DFT results

compound & space group & functional & remark & energy of formation [eV/atom] \\
\hline
AuCu4Ag2In2 & C2/m & vdW-DF-C09 & doubtful: it includes the strain energy of another functional's geometry & 0.0 \\
Cs2IrBr5 & P4/mmm & MACE-MPA-0 (machine-learned potential) & - & -1.2 \\